DFT results

[r2SCAN-D4//ωB97X-D3(BJ)] the gas-phase dissociative electron attachment e⁻ + ZnH(NMe2) → Zn(NMe2) + H⁻ (remark: not checked against measurements): thermodynamic threshold energy at 0 K = 2.72 eV
[PBE0-D3(BJ)//ωB97X-D3(BJ)] gas-phase ion-pair formation e⁻ + OMCTS → C7H21O4Si4⁺ (SMILES C[Si]1O[Si](C)(C)O[Si](C)(C)O[Si](C)(C)O1) + CH3⁻ + e⁻, parent molecule: octamethylcyclotetrasiloxane (remark: not checked against measurements): thermodynamic threshold energy at 0 K = 9.60 eV
[ωB97M-V//ωB97X-D3(BJ)] gas-phase dissociative ionization e⁻ + ZnMe(dmp) → Zn(dmp) + CH3⁺ + 2 e⁻, dmp: 3-dimethylaminopropyl (remark: not checked against measurements): thermodynamic threshold energy at 0 K = 12.96 eV
[ωB97M-V//ωB97X-D3(BJ)] gas-phase ion-pair formation e⁻ + ZnMe(Me-amd) → ZnMe⁺ + Me-amd⁻ + e⁻, Me-amd: N,N'-dimethylacetamidinato (remark: not checked against measurements): thermodynamic threshold energy at 0 K = 9.23 eV
[B2GP-PLYP-D3(BJ)//ωB97X-D3(BJ)] PBr + H⁺ + 2e⁻ channel in the electron ionization of gas-phase PHBr (remark: not checked against measurements): thermodynamic threshold energy at 0 K = 16.54 eV
[r2SCAN-D4//ωB97X-D3(BJ)] reaction RhFCl₂(g) + e⁻ → RhCl₂(g) + F⁻(g) (remark: not checked against measurements): thermodynamic threshold energy at 0 K = 0.05 eV
[B2GP-PLYP-D3(BJ)//ωB97X-D3(BJ)] the gas-phase dissociative ionization e⁻ + Co(CO)2(NO)(OH2) → Co(CO)2(NO)⁺ + H2O + 2 e⁻ (remark: not checked against measurements): thermodynamic threshold energy at 0 K = 7.86 eV
[CCSD(T)//ωB97X-D3(BJ)] the gas-phase dissociative electron attachment e⁻ + AsCl → As + Cl⁻ (remark: not checked against measurements): thermodynamic threshold energy at 0 K = -0.55 eV